crystal & symmetry & theory & number of electrons in occupied 5p states per I atom & centroid of the occupied I 5p PDOS (E_VBM = 0) [eV] & number of electrons in occupied 2p states per F atom & centroid of the occupied F 2p PDOS (E_VBM = 0) [eV] \\
\hline
tetragonal BaEuI2F2 & P4mm, #99 & r2SCAN+rVV10 & 5.5 & -4.01 & 5.6 & -7.01 \\